DFT results

PBEsol+SOC predicts that L21 Co₂FeAl (-3.6% uniaxial strain along [001]) has a magnetic moment per atom of 1.2 μB/atom. When unstrained Co2FeAl (Fm-3m) is measured, the saturation moment per atom is 1.38 μB (at 4.2 or 5 K).
PET-MAD-S 1.6 (machine-learned potential) predicts that Mg₄LaY (F-43m, No. 216) (-1.5% biaxial strain in the (110) plane) has an average volume per atom of 27 Å³ per atom.
rVV10 gives ordered LiAlSe₀.₅Te₁.₅ (P3m1, No. 156) (on the lattice of In2Al2SeTe3) an average nearest-neighbor distance ⟨d_NN⟩ of 2.722 Å and a mean bond length between the Li site and its 4 nearest neighbours of 2.726 Å.
evGW0@PBEsol predicts that MgCdZnSe3 (R3m) has a theoretical energy band gap of 2.2 eV.